First-principles data

compound & symmetry & system & functional & remark & result & observed \\
\hline
Cu3Au-type SnPd3 & - & +2% (110) biaxial strain & MACE-MPA-0 (machine-learned potential) & - & lowest optical phonon at the zone centre (negative if imaginary) 90.10 cm⁻¹ & - \\
Cu2Sb-type AlMnGe & No. 129 & -1% [001] uniaxial strain & SevenNet-0 (machine-learned potential) & without LO-TO splitting & highest zone-center phonon 299 cm⁻¹ & - \\
ordered Ge0.25Si0.75 & No. 115 & 2 GPa & r²SCAN & - & lowest optical phonon at the zone centre (negative if imaginary) 125.5 cm⁻¹; mean lattice thermal conductivity at 300 K 92.05 W/(m K); lattice thermal conductivity across the c axis at 300 K 97.73 W/(m K); mean lattice thermal conductivity at 300 K with a single isotope of each element 103.1 W/(m K) & Ge0.25Si0.75 (alloy, amorphous): thermal conductivity = 0.76 W/(m K) (298 K, sputtered film, out-of-plane), thermal conductivity = 0.76 W/(m K) (298 K, cross-plane, sputtered film) \\
Zn3MgS2Se2 & No. 160 & - & evGW0@r2SCAN & - & calculated band gap 3.10 eV & - \\